Computed values

[r²SCAN] amorphous InGaZnO4 (cooled at 270 K/ps), O atom (bonded to 2 In, 1 Ga and 1 Zn; 3.86 Å from the defect) at interstitial H (charge +1; as a hydroxyl; nearest metals Zn at 2.3 Å, In at 2.5 Å, Zn at 2.8 Å, In at 2.9 Å and Zn at 3.1 Å) (remark: not checked against measurements; a learned potential made the glass; without the cell's charged background, about 0.2 eV higher per unit of positive charge; with the core hole its sign may differ): initial-state O 1s binding-energy shift (relative to its element's mean in the defect-free film) = 0.48 eV, initial-state O 1s binding-energy shift (relative to the same atom without the defect) = 0.13 eV
[r²SCAN] amorphous In-Zn oxide (In:Zn = 1:1), O atom (bonded to 3 In; 2.88 Å from the defect) at interstitial H (charge -1; as H on metal; nearest metals Zn at 1.6 Å, In at 2.1 Å, In at 2.3 Å, Zn at 2.6 Å and Zn at 3.1 Å) (remark: not checked against measurements; a learned potential made the glass; usually not the lowest form at this charge; includes a lasting rearrangement of the glass; without the cell's charged background, about 0.2 eV higher per unit of positive charge; with the core hole its sign may differ): initial-state O 1s binding-energy shift (relative to its element's mean in the defect-free film) = -0.22 eV, initial-state O 1s binding-energy shift (relative to the same atom without the defect) = -0.01 eV